DFT results

r2SCAN predicts that Si-site C at the (101) twin boundary in NiSi (MnP structure type) (substituting on the most compressed Si site, one solute atom per 1.01 nm²) (remark: not checked against measurements) has a solute binding energy relative to a substitutional site in bulk NiSi, negative if bound of -0.35 eV.
r2SCAN gives In-doped wurtzite Al$_{0.75}$Sc$_{0.25}$N with In on 16.7% of cation sites (stress-free, one quasi-random Al28Sc12In8N48 cell, single domain) (remark: the same calculation in r2SCAN+rVV10 missed its lab check) a d33 piezoelectric coefficient of 12.3 pm/V, a d31 piezoelectric coefficient of -4.9 pm/V, a d15 piezoelectric coefficient of -3.3 pm/V and an effective thin-film piezoelectric constant d33,f, clamped in plane, along c of 7.55 pm/V.
B3LYP-D4/C-PCM predicts that the second intermediate in the aqueous cleavage of the Si-N bond of Si(NH2)3-NH2 (a cluster model of silicon nitride) by HF with H3PO4 (3 further explicit waters, etchant at 1 mol/L, its parts already together, associative path; at this point: adduct) has a Si–N(leaving group) distance of 1.954 angstrom, a Si-F bond length (entering group) of 1.682 angstrom and an angle between the newly formed bond and the leaving-group bond of 175 °.
r2SCAN ΔSCF on HSE06 geometries gives a Si atom (bonded to 3 Si at 2.35 to 2.39 Å; 3.7 Å from the defect's centre; 8.9 Å into the Si from the interface) at a Si vacancy (charge -2; 8.8 Å into the Si from the interface) in a stack of SiO$_2$/Si(001) (model 3) (remark: atoms' shifts narrowly missed their lab check; one small model of the interface; the carrier is trapped on other atoms nearby; the frozen core made Si's shifts 12% too large in test molecules; not converged with the cell's size) a ΔE$_B$(Si 2p) referenced to the mean E$_B$ inside the Si without the defect of -1.34 eV.
transition-state theory on rev-vdW-DF2//r2SCAN+rVV10 gives H2O adsorbed on a full inhibitor layer of 2,2,6,6-tetramethyl-3,5-heptanedione (enol) (bound by Hthd + OH* → C11H19O2* + H2O; 1.4 per nm²) on amorphous SiO$_2$ with 4.1 OH/nm² (1.45 nm² cell) (remark: r2SCAN+rVV10 missed its lab check on layers' densities and losses; one patch of a glass that a learned potential made; the reference surface relaxed to a lower form; the slab has a lower form) a k$_B$ T² d ln k$_{des}$/dT for molecular desorption at 250 °C of 0.28 eV, a decadic logarithm of the molecular desorption rate constant in s⁻¹ at 150 °C of 12.0, a decadic logarithm of the molecular desorption rate constant in s⁻¹ at 250 °C of 12.7 and a decadic logarithm of the molecular desorption rate constant in s⁻¹ at 350 °C of 13.1.
PBEsol on HSE06 geometries predicts that a hydrogen–silver defect pair (H$_\text{i}$–Ag$_\text{Si}$) in Si (charge -1, spin 1/2, about Cs symmetry, nucleus: Si with 4 Si at 2.35 to 2.36 Å, 3.8 Å from the atom with the most spin, mean of 2 alike, the lower in axial coupling's size of 2 such) (remark: not fully relaxed; the isotropic part lacks core polarization) has an A$_{iso}$(²⁹Si) of -12.6 MHz and a ²⁹Si dipolar hyperfine coupling T (A∥ = a$_{iso}$ + 2T) of -1.93 MHz.
harmonic transition-state theory on RPBE//rev-vdW-DF2 gives the RhCl(CO)$_2$(a) + H(a) → Rh(CO)$_2$(a) + HCl(a) step at the silicon-terminated (011) plane of the MnP-type phase of RhSi (indexed with b < a < c) a log₁₀(k$_1$/s⁻¹), forward step, per site with θ = 1 for each adsorbed reactant, T = 200 °C of 5.3, a log₁₀(k$_1$/s⁻¹), forward step, per site with θ = 1 for each adsorbed reactant, T = 300 °C of 7.0, a log₁₀(k$_1$/s⁻¹), forward step, per site with θ = 1 for each adsorbed reactant, T = 400 °C of 8.2 and a common logarithm of the rate constant of the back reaction in s⁻¹ per site, at 300 °C and unit coverages of 8.1.
RPBE on rescaled r2SCAN geometries predicts that (111) cleavage with Ge replacing Rh atoms at the fracture plane in cubic Rh (Fm-3m) (4.0 Ge per nm² or 1 per 4 primitive cells of the plane, neutral cell, cut between atomic planes 2.19 Å apart) (remark: not checked against measurements) has a change in rigid work of separation per Ge atom relative to the pure crystal of -0.72 eV, a critical stress σ$_c$ for rigid cleavage, estimated at the r²SCAN peak-stress opening of 26.5 GPa and a relative change in maximum cleavage stress with respect to the pristine crystal, estimated at the separation where the r²SCAN traction peaks of -11.0 %.
transition-state theory on ωB97M-V//r2SCAN+rVV10 gives the reaction O-Si(OEt)3* + H2O → O-Si(OH)(OEt)2* + EtOH (co-reactant's ligand exchange; following O-H* + Si(OEt)4 → O-Si(OEt)3* + EtOH; the grafted Si is bonded to one O of the surface) on amorphous InGaZnO4 with 6.9 OH per nm² (1.16 nm² cell) (remark: r2SCAN+rVV10 missed its lab check on barriers; one patch of a glass that a learned potential made; the barrier may be largely the molecule's release from another site) a log10 of the reaction rate per free site in s⁻¹ from the gas at 1 Torr and 200 °C of -5.2, a log10 of the reaction rate per free site in s⁻¹ from the gas at 1 Torr and 300 °C of -4.1, a log10 of the reaction rate per free site in s⁻¹ from the gas at 1 Torr and 400 °C of -3.4, a log10 of the rate coefficient in s⁻¹ for crossing the barrier out of the adsorbed state at 100 °C of -7.0, a log10 of the rate coefficient in s⁻¹ for crossing the barrier out of the adsorbed state at 200 °C of -2.9 and a log10 of the rate coefficient in s⁻¹ for crossing the barrier out of the adsorbed state at 300 °C of -0.3.
r2SCAN on r2SCAN+rVV10 geometries gives an S atom (bonded to H and C, and to 2 Co of the surface) of intact adsorbed MeSH on Co(0001) (clean surface) (coverage 1.19 per nm²) (remark: at best metastable, as a reacted form is lower) a net Bader charge of the sulfur atom in the ground state of -0.03 e, a Bader charge on core-ionised S, counting the hole's positive charge of -0.26 e and an extra electrons in the adsorbate's Bader volumes with the core hole relative to the ground state (overestimate of charge transfer) of 0.77.
optB88-vdW//rev-vdW-DF2 predicts that the reaction Hf(Cp)* → Hf(cyclo[CCHCHCHCH])* + H* on Si-terminated HfSi(210) (axes b < c < a) (remark: the same calculation in rev-vdW-DF2 missed its lab check) has an energy barrier for the surface reaction from the adsorbed initial state of 1.00 eV.
r2SCAN on r2SCAN+rVV10 geometries gives a C atom (bonded to 2 C and N, and to Ir of the surface) of intact adsorbed aniline on Ir(111)-(2×2) with 0.25 ML of O in fcc sites (coverage 0.98 per nm²) (remark: a bond of the surface opens) a net Bader charge of the carbon atom in the ground state of 0.20 e, a Bader charge on core-ionised C, counting the hole's positive charge of -0.81 e and an extra electrons in the adsorbate's Bader volumes with the core hole relative to the ground state (overestimate of charge transfer) of 0.90.
dielectric-dependent range-separated hybrid r2SCAN predicts that an adatom of Pd on free-standing monolayer 2H-MoTe2 has a q at E$_F$ = E$_{VBM}$ + E$_g$/2 of 0.00 e and a sole stable charge state of 0.00 e.
r2SCAN predicts that slip by [001] on (110) in CuAl2 (I4/mcm) (between atomic planes 1.35 Å apart) has a modulus of the Burgers vector for this slip of 4.800 angstrom.
PBEsol on rescaled r2SCAN geometries gives a free-standing 1.83 nm thick (111) film of TiN (Fm-3m) (15 atomic layers, both faces Ti-terminated, 300 K, current along [1-21]) (remark: not checked against measurements) a ballistic conductance divided by width (G$_b$/W) of 14.7 G₀/nm, an area-specific ballistic conductance G$_{bal}$/A of 0.627 ×10¹⁵ S/m², a bulk-normalized ballistic conductance per area of 0.484, a ratio of electrical conductivity to that of the bulk for a common constant relaxation time of 0.265 and a percentage of ballistic conductance carried by majority-spin electrons of 42 %.
r2SCAN on r2SCAN+rVV10 geometries predicts that a C atom (bonded to 3 H and N; one of 4 alike) of intact adsorbed SiMe2(NMe2)2 on Ru(0001) (clean surface) (coverage 0.99 per nm²) has a net Bader charge of the carbon atom in the ground state of 0.27 e, a Bader charge on core-ionised C, counting the hole's positive charge of -0.81 e, an extra electrons in the adsorbate's Bader volumes with the core hole relative to the ground state (overestimate of charge transfer) of 0.49 and a max–min spread in initial-state C 1s chemical shifts among like atoms of 0.08 eV.
LAK gives CrB-type ZrSi (r2SCAN structure, axes c < a < b) a ballistic conductance per unit area across the (001) plane of 0.345 ×10¹⁵ S/m², a ballistic conductance per unit area across the (100) plane of 0.305 ×10¹⁵ S/m², a ballistic conductance per unit area across the (010) plane of 0.296 ×10¹⁵ S/m², a ballistic conductance per unit area across the (110) plane of 0.310 ×10¹⁵ S/m², a ballistic conductance per unit area across the (101) plane of 0.305 ×10¹⁵ S/m² and a ballistic conductance per unit area across the (011) plane of 0.348 ×10¹⁵ S/m².
LAK + Boltzmann transport with a constant mean free path gives hexagonal HfOsP (P-62m) (r2SCAN structure) (remark: not checked against measurements) a transverse orbital magnetoresistance Δρ/ρ at Bλ = 100 T nm (averaged over three axes) of 2.6 %, a transverse orbital magnetoresistance Δρ/ρ at Bλ = 1000 T nm (averaged over three axes) of 58 %, an ordinary (orbital) longitudinal magnetoresistance averaged over three axes at a field–mean-free-path product of 100 T nm of 1.3 % and an ordinary (orbital) longitudinal magnetoresistance averaged over three axes at a field–mean-free-path product of 1000 T nm of 26 %.
DD-PBE0 predicts that the O-site N dopant in amorphous InGaZnO (In/Ga/Zn = 5/1/6) (at an O site originally bonded to Ga at 1.83 Å, Zn at 1.90 Å, In at 2.20 Å) (remark: a learned potential made the glass; not checked against measurements, and a related check on crystals missed; a single hole may be bound too weakly; one site in one model) has an effective U of the defect of 0.11 eV.
rev-vdW-DF2//r2SCAN+rVV10 gives the removal of one surface atom as AlCl3(g) on otherwise bare amorphous Al$_2$O$_3$ slab carrying 5.4 adsorbed HCl per nm² (1.11 nm² cell) (remark: not checked against measurements; a rebuilt layer, which a real surface needn't reach; an upper bound; one patch of a glass that a learned potential made) a lowest-energy removal cost among the sites examined, any ligands taken off the surface of 2.67 eV.
r2SCAN gives a Si3≡C• dangling bond near the Al$_2$O$_3$/4H-SiC(0001) interface (0.9 Å into the 4H-SiC from interface 2, the C face, (000-1), of 4H-SiC against Al2O3, total charge +1, reaction: among the atoms of C-H + H in a bond of the channel, a step that breaks C-Si, C-H and Al-H and forms C-H and C-Al) (remark: one path at one site in one model; the reactants have a lower arrangement; the same calculation in HSE06 missed its lab check) an energy of the initial state relative to the neutral dangling bond alone, H2 in the gas and a hole at the valence edge of 4H-SiC of -2.04 eV.
r2SCAN gives the nitrogen interstitial in cubic AuAl$_2$ (Fm-3m) (most stable site, N next to 4 Al and 1 Au, N taken from N2 gas) (remark: not checked against measurements) an energy of solution ΔE$_{sol}$ (ZPE not included) of 1.36 eV and an E$_{sol}$ (with ZPE) of 1.36 eV.
B2GP-PLYP-D3(BJ)//ωB97X-D3(BJ) predicts that the reaction GaF$_2$(OH)(g) → GaF$_2$(g) + OH(g) (remark: not checked against measurements) has a 0 K bond dissociation energy of 4.25 eV.
DD-r2SCAN gives a nitrogen–aluminum defect pair (N$_\text{O}$–Al$_\text{Hf}$) in monoclinic ordered Hf$_{0.5}$Zr$_{0.5}$O$_2$ (Pc) (an ordered alloy, in its lowest form at each charge) (remark: the supercell may bias an open shell's anisotropy; not checked against measurements) a P$_{min}$ (q = +1, E$_F$ at VBM), lowest principal value of the elastic dipole tensor P$_{ij}$ (P > 0 for expansion) of 0.8 eV, a middle of the three eigenvalues of the elastic dipole P, charge state q = +1, Fermi level pinned at the VBM, P > 0 for expansion of 2.0 eV and a most positive principal value of the elastic dipole tensor for charge state +1, Fermi level pinned at the VBM (positive for an expansive defect) of 4.1 eV.